Computed values

monoclinic Ba<sub>2</sub>Ga<sub>2</sub>O<sub>7</sub>Si (P2<sub>1</sub>) | HSE06 | theoretical smallest direct gap: 5.09 eV | theoretical band-gap energy (incl. SOC): 5.08 eV
RbK2NpF6 (P2_1/c, #14) | HSE06 | theoretical smallest direct gap: 2.40 eV
orthorhombic calcium scandium fluoride (CaScF<sub>5</sub>) (Immm) | r2SCAN | theoretical smallest direct gap: 7.23 eV
Sr6CdZr(BO3)6 (R-3) | r2SCAN | theoretical smallest direct gap: 4.83 eV
monoclinic strontium iron plutonium oxide (SrFePuO<sub>5</sub>) (C2/c) | HSE06 | theoretical smallest direct gap: 2.67 eV
monoclinic F<sub>6</sub>Hg<sub>3</sub>PaSe<sub>2</sub> (C2/m) | HSE06 | theoretical smallest direct gap: 0.95 eV | theoretical band-gap energy (incl. SOC): 0.82 eV
orthorhombic thallium silver protactinium telluride (TlAgPaTe<sub>3</sub>) (Cmcm) | HSE06 | theoretical smallest direct gap: 1.97 eV
tetragonal BiCaLaO<sub>6</sub>Sr (P-4n2) | HSE06 | theoretical smallest direct gap: 4.07 eV | theoretical band-gap energy (incl. SOC): 4.10 eV | theoretical smallest direct gap including spin–orbit coupling (SOC): 4.10 eV
rhombohedral sodium manganese gallium oxide (Na<sub>3</sub>MnGa<sub>3</sub>O<sub>8</sub>) (R-3m) | HSE06 | theoretical smallest direct gap: 4.19 eV
orthorhombic sodium triniobate (NaNb<sub>3</sub>O<sub>8</sub>) (Ibam) | GW (G₀W₀@r2SCAN) | theoretical smallest direct gap: 3.94 eV | quasiparticle renormalization factor Z at the VBM: 0.75 | Z factor at the conduction band edge: 0.78 | theoretical band-gap energy (incl. SOC): 3.88 eV | theoretical smallest direct gap including spin–orbit coupling (SOC): 3.94 eV
rhombohedral barium cobalt protactinium oxide (Ba<sub>2</sub>Co<sub>2</sub>PaO<sub>6</sub>) (R-3m) | HSE06 | theoretical smallest direct gap: 3.22 eV | theoretical band-gap energy (incl. SOC): 3.16 eV
triclinic C<sub>15</sub>H<sub>17</sub>N<sub>3</sub>O<sub>3</sub>S (P-1) | HSE06 | theoretical smallest direct gap: 2.85 eV | theoretical band-gap energy (incl. SOC): 2.72 eV
TiNiIrGa (F-43m) | HSE06 | theoretical smallest direct gap: 1.21 eV
hexagonal Na<sub>3</sub>P<sub>2</sub>SbSr<sub>3</sub> (P-62m) | HSE06 | theoretical smallest direct gap: 1.56 eV | theoretical band-gap energy (incl. SOC): 1.50 eV | theoretical smallest direct gap including spin–orbit coupling (SOC): 1.50 eV
triclinic Br<sub>2</sub>IIn (P-1) | HSE06 | theoretical smallest direct gap: 3.03 eV | theoretical band-gap energy (incl. SOC): 2.77 eV | theoretical smallest direct gap including spin–orbit coupling (SOC): 2.92 eV
monoclinic sodium zinc fluoride (NaZnF<sub>4</sub>) (P2<sub>1</sub>/c) | HSE06 | theoretical smallest direct gap: 1.98 eV